Crystal	Space group	System	Theory	Calculated band gap [eV]
ZrMo	P4/nmm	-	vdW-DF-cx	0.00
Sn2MgO2Cl2	C2/m	-	HSE06	2.96
BaMgS2O8	R-3	-	GW (G0W0@HSE06)	9.64
In3Ga2P3Sb2	R3m	+3% uniaxial strain along [1-100], other dimensions held	HSE06	0.00